## Mg2CdHgSe4 (P1), Sb_{Hg}, 1 of 4 replaced
PBEsol results
remark: doubtful: the moment doesn't fit the electron count, so bands are partly filled on this k-mesh
total magnetic moment per cell: 0.837 Bohr magnetons
maximum atom-resolved spin moment: 0.273 Bohr magnetons

## Zn8S3Se2Te3 (Pm), Sb_{Se} (site 2 of 2), 1 of 4 replaced
r²SCAN+rVV10 results
remark: doubtful
total magnetic moment per cell: 0.333 Bohr magnetons
maximum atom-resolved spin moment: 0.088 Bohr magnetons

## gamma-GaSe (R3m), V substituting for Ga (site 2 of 2), 25% V
LDA results
remark: doubtful: the moment doesn't fit the electron count, so bands are partly filled on this k-mesh
total magnetic moment per cell: 2.174 Bohr magnetons
maximum atom-resolved spin moment: 2.492 Bohr magnetons

## MgCN2 (R-3m), Co_{Mg}, 1 of 16 replaced
PBEsol results
remark: doubtful: two programs disagree under PBEsol
total magnetic moment per cell: 3 Bohr magnetons
maximum atom-resolved spin moment: 2.460 Bohr magnetons

## SrCaSb (I4/mmm), Pb substituting for Sb, 1 in 10
r²SCAN results
total magnetic moment per cell: 1 Bohr magnetons
maximum atom-resolved spin moment: 0.030 Bohr magnetons

## Cu2CdSiSe4 (Pmn2_1), Nb_{Cd}, 1 of 4 replaced
PBEsol results
total magnetic moment per cell: 1 Bohr magnetons
maximum atom-resolved spin moment: 0.637 Bohr magnetons

## Cs2Sr2AsBi (P4mm), Sn_{Bi}, 1 of 4 replaced
PBEsol results
total magnetic moment per cell: 1 Bohr magnetons
maximum atom-resolved spin moment: 0.394 Bohr magnetons

## AgP2VS6, Sb substituting for P in a sheet, 1 in 4
PBEsol+SOC results
remark: not the ground state
total magnetic moment per cell: 4 Bohr magnetons
maximum atom-resolved spin moment: 1.819 Bohr magnetons
maximum absolute local orbital moment: 0.053 Bohr magnetons

## Na2YAgI6 (R3), v_{I} (q = 0) (3-fold site), 30 atoms per supercell
LDA results
remark: doubtful: the moment doesn't fit the electron count, so bands are partly filled on this k-mesh
total magnetic moment per cell: 0.822 Bohr magnetons
maximum atom-resolved spin moment: 0.140 Bohr magnetons

## In6N2P3As (Cm), Si_{As}, 1 of 4 replaced
HISS results
remark: doubtful
total magnetic moment per cell: 1 Bohr magnetons

## tetragonal SrTiO3, In_{Sr}, 1 of 8 replaced
AM05+U results
remark: doubtful: the cell's symmetry or starting geometry may have kept it from a lower structure
total magnetic moment per cell: 0.999 Bohr magnetons
maximum atom-resolved spin moment: 0.110 Bohr magnetons

## enargite-type Cu3PS4, Te_{Cu} (site 1 of 2), 1 of 12 replaced
vdW-DF-C09 results
total magnetic moment per cell: 1 Bohr magnetons
maximum atom-resolved spin moment: 0.466 Bohr magnetons

## ZrS2 (P6_3mc), Cl_{S} (site 1 of 2), 1 of 16 replaced
TASK results
remark: doubtful
total magnetic moment per cell: 0.990 Bohr magnetons

## KNaWO2F4 (P4/nmm), N_{O} (site 1 of 2), 25% N-doped
DD-RSH-CAM results
total magnetic moment per cell: 1 Bohr magnetons
maximum atom-resolved spin moment: 0.701 Bohr magnetons

## Mg2CdZnO4 (I-42m), Ag_{Cd}, 1 of 8 replaced
GAM results
total magnetic moment per cell: 1 Bohr magnetons
maximum atom-resolved spin moment: 0.205 Bohr magnetons

## Cs2CuMnCl6 (I4/mmm), v_{Cl} (q = 0) (next to 1 Mn), 30 atoms per supercell
PBEsol results
total magnetic moment per cell: 13 Bohr magnetons
maximum atom-resolved spin moment: 4.176 Bohr magnetons

## double perovskite Ba2LuTaO6, W_{Ta}, 1 of 4 replaced
PBEsol results
remark: doubtful
total magnetic moment per cell: 0.333 Bohr magnetons
maximum atom-resolved spin moment: 0.142 Bohr magnetons

## Sr2SiS4 (P2_1/m), Bi_{S} (site 2 of 3), 1 of 16 replaced
LDA results
total magnetic moment per cell: 1 Bohr magnetons
maximum atom-resolved spin moment: 0.436 Bohr magnetons

## chalcopyrite CuBS2, Se_{Cu}, 1 of 8 replaced
PBEsol results
remark: doubtful
total magnetic moment per cell: 0.333 Bohr magnetons
maximum atom-resolved spin moment: 0.108 Bohr magnetons

## Cd2Hg3ZnSe6 (P3m1), v_{Hg} (q = 0) (site 2 of 3), 36 atoms per supercell
r²SCAN+D3(BJ) results
remark: doubtful: the moment doesn't fit the electron count, so bands are partly filled on this k-mesh
total magnetic moment per cell: 0.758 Bohr magnetons
maximum atom-resolved spin moment: 0.088 Bohr magnetons

## Ca2Al2O5 (Fmmm), Zn substituting for Al (4-fold site), 1 in 8
HSE06 results
remark: doubtful
total magnetic moment per cell: 0.500 Bohr magnetons
maximum atom-resolved spin moment: 0.121 Bohr magnetons

## Hf2N2O (I4/mmm), As_{O}, 1 of 5 replaced
TM results
total magnetic moment per cell: 1 Bohr magnetons
maximum atom-resolved spin moment: 0.336 Bohr magnetons

## In4Te2SeS (R3m), Bi substituting for Te (site 1 of 2), 1 in 8
optB86b-vdW results
remark: doubtful: the moment doesn't fit the electron count, so bands are partly filled on this k-mesh
total magnetic moment per cell: 0.529 Bohr magnetons
maximum atom-resolved spin moment: 0.188 Bohr magnetons

## L12 Pd3Sn (Pm-3m), Ru_{Sn}, 1 of 8 replaced
LDA results
remark: doubtful: the moment doesn't fit the electron count, so bands are partly filled on this k-mesh
total magnetic moment per cell: 2.538 Bohr magnetons
maximum atom-resolved spin moment: 1.541 Bohr magnetons